First-principles data

InGaZnO4 in a low-density amorphous state at 5.53 g/cm³, O atom (bonded to 1 In, 1 Ga and 1 Zn; 3.01 Å from the defect) at an O vacancy holding two H (charge 0; as two H on metals; the missing O was bonded to 1 In and 2 Ga; nearest metals Ga at 1.6 Å, In at 2.2 Å, Ga at 2.5 Å, Zn at 2.9 Å and Ga at 3.6 Å) by HSE06 on r2SCAN geometries (remark: such values missed their lab check; a learned potential made the glass) => ¹⁷O quadrupole coupling constant (C_Q) 5.15 MHz